Simulation summary

BrCdI, two-dimensional crystal | PBE0@PBE (remark: doubtful: the k-points may have missed a band edge, or a crossing of bands) | computed band gap: 4.32 eV
AuCuIn8 (C222) | GGA-PBEsol (remark: doubtful) | density of states within about 0.2 eV of the Fermi level: 0.367 states/eV per atom